First-principles data

| formula | case | method | remark | 0/-1 CTL referenced to the 4H-SiC VBM [eV] |
|---|---|---|---|---|
| H_i near the nitrided SiO2/4H-SiC(11-20) interface | 0.2 Å into the 4H-SiC from interface 1, bonded to 1 N at charge +1, bonded to 1 Si at charge -1 | TASK | one site in one model; a metastable level in HSE06; the same calculation in HSE06 missed its lab check | 0.66 |